Computed values

amorphous InGaZnO4 (cooled at 270 K/ps), Ga atom (bonded to 5 O; 3.64 Å from the defect) at an O vacancy holding two H (charge +2; as one H on metal and a hydroxyl; the missing O was bonded to 2 Ga and 1 Zn; nearest metals Ga at 1.8 Å, Zn at 1.9 Å, Ga at 2.4 Å, In at 2.8 Å and Zn at 3.6 Å) by LAK on r²SCAN geometries (remark: such values missed their lab check; a learned potential made the glass; includes a lasting rearrangement of the glass; the sign means little, as η is near 1) -> C_Q(⁷¹Ga) -20.4 MHz